When Au2AgTa [P4/mmm] is calculated with r2SCAN, the Au-site Vzz is -5.04 ×10²¹ V/m², the asymmetry parameter of the electric field gradient at Au is 0.00, the Au quadrupolar coupling constant CQ (absolute value) is 66.7 MHz and the maximum gold nuclear quadrupole resonance (NQR) frequency is 33.3 MHz.
When Zn3In2S6 [P3m1] is calculated with r2SCAN with spin–orbit coupling (remark: The undoped crystal's own electrons and holes change the coefficient by 10 μV/K or more up to 10¹⁹ per cm³ at 600 K and up to 10¹⁹ at 900 K, and the second set's often at heavier doping and lower temperature too. Those values, of which some even have their sign reversed, hang on the gap, and on giving electrons and holes the same relaxation time. r2SCAN usually makes a gap too narrow. HSE06 gives these bands a gap of 0.74 eV), the ratio of c-axis electrical conductivity to relaxation time at 300 K without doping is 0.0029 ×10¹⁸ per Ω m s, the ratio of c-axis electrical conductivity to relaxation time at 600 K without doping is 0.14 ×10¹⁸ per Ω m s and the ratio of c-axis electrical conductivity to relaxation time at 900 K without doping is 0.52 ×10¹⁸ per Ω m s.
When electron transport in beta-HfB2O5 is calculated with HSE06 with spin–orbit coupling, the maximum PF/τ at 300 K with a Seebeck coefficient of at least 100 μV/K in magnitude is 7.1 ×10¹⁰ W/(m K² s).
We ran r2SCAN+rVV10 on I-42d CuGaS2(110) on Fd-3m Si(110) and found that its potential step due to the interface dipole is -0.14 eV.
When vacancy-ordered layered perovskite caesium bismuth bromide is calculated with r2SCAN with spin–orbit coupling, the intrinsic S at T = 900 K (DOS scattering model) is -744 μV/K.
When Fe6CoPt [R-3m] is calculated with r2SCAN, the Pt-site Vzz is -1.07 ×10²¹ V/m² and the asymmetry parameter of the electric field gradient at Pt is 0.00.
We ran r2SCAN+rVV10 with HSE06 band edges on MoTe2 on ZnPS3 and found that its conduction-band offset (MoTe2 minus ZnPS3) is -0.334 eV.
We ran r2SCAN with HSE06 band edges on substitutional chlorine on the oxygen site (Cl_O) in Nb2Ba4O9 [P6_3/m] (Wyckoff position 12i (0.11, 0.36, 0.61)) and found that its classical activation energy for non-radiative capture of a hole by the defect with charge 0 is 2.05 eV.
We ran r2SCAN+rVV10 with HSE06 band edges on the hexagonal LaCu2(0001)/monoclinic Bi2O3(010) contact (remark: this method failed a lab check: a barrier's change between two metals on one substrate) and found that its φBn is 0.44 eV.
When SnIn4Ca [Cmcm] is calculated with r2SCAN, the energy above the hull (EAH) is 64 meV atom⁻¹.
When K2N2F [C2/m] is calculated with HSE06, the calculated band gap Eg is 1.33 eV.
When substitutional chlorine on the oxygen site (Cl_O) in beta-dibarium titanate (4e (0.14, 0.68, 0.64), under optimal growth conditions for forming this defect) is calculated with r2SCAN with HSE06 band edges (remark: further charges may be stable), the formation energy (EF = Eg/2) is 0.69 eV.
When cubic Th(111)/rhombohedral RbSmSe2(10-14) is calculated with r2SCAN+rVV10, the interfacial dipole shift is 0.96 eV.
We ran r2SCAN on ferroelectric CDA and found that its u_rms(As) along a at 298 K is 0.144 Å, its square root of the b-axis mean-square displacement of As at 298 K is 0.142 Å, its u_rms of As along c at 298 K is 0.135 Å, its u_rms(O) along a at 298 K is 0.170 Å, its square root of the b-axis mean-square displacement of O at 298 K is 0.167 Å and its u_rms of O along c at 298 K is 0.176 Å.
We ran r2SCAN with HSE06 band edges on a tin self-interstitial (Sn_i) in SnHfO4 [Cmmm] (at the defect's most favorable μ limit) (remark: further charges may be stable) and found that its formation energy (EF = Eg/2) is 1.93 eV.
When Rh2CrMo [I4/mmm] is calculated with r2SCAN with spin–orbit coupling, the local orbital moment on Cr for spin quantisation along the c axis is -0.002 μB, the orbital moment per Mo atom (M ∥ a) is -0.010 μB and the orbital moment per Cr atom (M ∥ a) is 0.002 μB.
We ran r2SCAN with HSE06 band edges on phosphorus at an interstitial site (P_i) in monoclinic gallia (at the defect's most favorable μ limit) and found that its formation energy (EF = Eg/2) is 0.88 eV.
We ran r2SCAN on InPt3Mg3 [R-3m] and found that its Pt-site Vzz is 16.0 ×10²¹ V/m² and its asymmetry parameter of the electric field gradient at Pt is 0.04.
We ran HSE06 with spin–orbit coupling on electron transport in SnMgLa2O6 [R-3] and found that its maximum PF/τ at 300 K with a Seebeck coefficient of at least 100 μV/K in magnitude is 3.5 ×10¹⁰ W/(m K² s) and its maximum PF/τ at 600 K with a Seebeck coefficient of at least 100 μV/K in magnitude is 20 ×10¹⁰ W/(m K² s).
When Sb4SiTe7 [P-3m1] is calculated with r2SCAN with spin–orbit coupling (remark: The undoped crystal's own electrons and holes change the coefficient by 10 μV/K or more up to 10¹⁸ per cm³ at 300 K, up to 10¹⁹ at 600 K and up to 10²⁰ at 900 K, and the second set's often at heavier doping and lower temperature too. Those values hang on the gap, and on giving electrons and holes the same relaxation time. r2SCAN usually makes a gap too narrow. HSE06 gives these bands a gap of 0.08 eV), the S (undoped, 300 K) is 48 μV/K and the S (undoped, 600 K) is 82 μV/K.
We ran r2SCAN on ZnCu2SiSe3S [Cm] and found that its polaron mass for holes is 0.75 m_0.
When AuNaO [I4/mmm] is calculated with r2SCAN, the Au-site Vzz is -36.5 ×10²¹ V/m² and the asymmetry parameter of the electric field gradient at Au is 0.18.
We ran r2SCAN on CaCoN3 [C2/m] and found that its u_rms(N) along a at 298 K is 0.112 Å, its square root of the b-axis mean-square displacement of N at 298 K is 0.141 Å and its u_rms of N along c at 298 K is 0.085 Å.
When Pt2FeHf [P4/mmm] is calculated with r2SCAN with spin–orbit coupling, the local orbital moment on Hf for spin quantisation along the c axis is -0.028 μB, the local orbital moment on Pt for spin quantisation along the c axis is 0.017 μB, the orbital moment per Hf atom (M ∥ a) is -0.030 μB and the orbital moment per Fe atom (M ∥ a) is 0.047 μB.
When Ir3TmB2 [P6/mmm] is calculated with r2SCAN, the B quadrupolar coupling constant CQ (absolute value) is 0.334 MHz and the maximum boron nuclear quadrupole resonance (NQR) frequency is 0.167 MHz.
When PtRhSc2 [P4/mmm] is calculated with r2SCAN, the Pt-site Vzz is -1.90 ×10²¹ V/m² and the asymmetry parameter of the electric field gradient at Pt is 0.00.
When substitutional lanthanum on the barium site (La_Ba) in Sc4Ba3O9 [R-3m] (growth environment most conducive to this defect, lattice site 6c (0, 0, 0.42)) is calculated with r2SCAN with HSE06 band edges, the defect formation energy at the valence band maximum (q = +1) is -3.09 eV, the defect formation energy at the valence band maximum (q = 0) is 0.96 eV and the defect formation energy at the valence band maximum (q = -1) is 5.72 eV.
We ran r2SCAN on Zr3NiCu2 [Cmmm] and found that its elastic constant C66 is 30.1 GPa.
We ran r2SCAN+rVV10 with HSE06 band edges on Ba on B's site in h-BN [P63/mmc] and found that its (1+/0) donor level above the valence band is 1.52 eV, its (1+/0) donor level below the conduction band is 4.00 eV, its (0/1-) acceptor level above the valence band is 2.40 eV and its (0/1-) acceptor level below the conduction band is 3.12 eV.
When substitutional vanadium on the zirconium site in barium zirconium borate (BaZr(BO3)2) [R-3] is calculated with r2SCAN with HSE06 band edges, the (1+/0) donor level above the valence band is 2.13 eV, the (1+/0) donor level below the conduction band is 3.93 eV, the (0/1-) acceptor level above the valence band is 3.25 eV, the (0/1-) acceptor level below the conduction band is 2.80 eV, the (1-/2-) double acceptor level above the valence band is 4.88 eV and the (1-/2-) double acceptor level below the conduction band is 1.17 eV.
When Co4Nb4Si7 [I4/mmm] is calculated with r2SCAN, the lowest volume plasmon energy Ep is 21.00 eV and the spectral width of the hyperbolic regime is 0.00 eV.
When Ti4AmSr2NaO12 [P-42m] is calculated with r2SCAN, the cell volume per atom is 11.6 Å^3/atom.